- amorphous InGaZnO4 (cooled at 270 K/ps), O atom (bonded to 3 In and 1 Zn; 2.85 Å from the defect) at interstitial H (charge +1; as a hydroxyl; nearest metals In at 2.4 Å, In at 2.6 Å, Zn at 2.8 Å, Zn at 2.8 Å and Ga at 2.8 Å): r2SCAN (remark: such values missed their lab check; a learned potential made the glass) ¹⁷O QCC (C_Q) 3.89 MHz, asymmetry parameter η of the electric field gradient tensor 0.12